First-principles data

Calculations on a (1 1 0) slab of monoclinic NaCdSbS₃ [#15] (film 8.5 angstroms in thickness) with HISS (remark: doubtful: it includes the strain energy of another functional's geometry) yield a surface energy of 0.39 J/m2.
Calculations on As substituting for P in monoclinic MgSnP₂O₈ [#12] (1 out of 6) with HSE06 hybrid DFT yield a theoretical widest gap near the Fermi level of 4.818 eV and a theoretical gap between filled and empty levels of 4.818 eV.
With HSE12s, we obtain for Sc2CoSiGe [C2/m] a density of states within about 0.4 eV of the Fermi level of 0.431 states/eV per atom.
Calculations on a neutral native Cd interstitial in trigonal Cd₃Hg₃S₅Te [#156] (36-atom host supercell) with DFT (PBEsol) yield a theoretical gap between filled and empty levels of 0.028 eV.
With r2SCAN+rVV10, we obtain for the (10-10) surface of Mg3PdGa2Al3 [P-62m] (17.8 Å film) a work function of 4.09 eV.
Calculations on tetragonal Ta₃Ru₄Al [#123] with MACE-MPA-0 (machine-learned potential) yield a bulk modulus of 241 GPa.
With DFT (PBEsol), we obtain for the (11-20) surface of TiMo3Ga2C2 [P3m1] (7.6 Å film) a density of states within about 0.2 eV of the Fermi level of 0.670 states/eV per atom.
With r2SCAN+SOC, we obtain for a (1 0 0) slab of tetragonal Mg₂Rh₂Si [#127] (film 9.1 angstroms in thickness) (remark: doubtful: it includes the strain energy of another functional's geometry) a surface energy of 1.93 J/m2.
With r2SCAN meta-GGA, we obtain for neutral Li at an interstitial site in monoclinic Ga₇AlP₈ [#8] (32 atoms per supercell, pure elements as reference) a formation energy of 0.56 eV.
Calculations on rhombohedral CaCu₂Al [#160] with r2SCAN meta-GGA yield a lattice constant a of 4.196 Å, a lattice constant c of 15.53 Å, a density of 4.084 g/cm³, a mean distance to the nearest neighbour of 2.576 Å and a shortest distance between two atoms of 2.437 Å.
With r2SCAN+D3(BJ)-ATM, we obtain for Hg substituting for Zn in monoclinic ZnC₂O₄ [#14] (1 out of 6) a theoretical widest gap near the Fermi level of 3.454 eV and a theoretical gap between filled and empty levels of 3.454 eV.
Calculations on a neutral native Zr interstitial in trigonal Hf₂ZrS₄Se₂ [#164] (36-atom host supercell) with M05-2X yield a theoretical widest gap near the Fermi level of 0.225 eV and a theoretical gap between filled and empty levels of 0.000 eV.
With TM, we obtain for cubic Ti₆ZnGa [#200] a density of states within about 0.4 eV of the Fermi level of 1.170 states/eV per atom.
With HSE06 hybrid DFT, we obtain for a (1 1 0) slab of tetragonal Ti₄FePd₃ [#123] (film 10.0 angstroms in thickness) a work function of 4.04 eV.
With r2SCAN meta-GGA, we obtain for orthorhombic Ti₃CAs [#63] a formation energy of -1.06 eV/atom.
With TASK, we obtain for a thin (112̄0)-oriented layer of RbScS₂ (~10 Å thick, outermost Rb replaced by Cs) an ionization energy of 4.02 eV.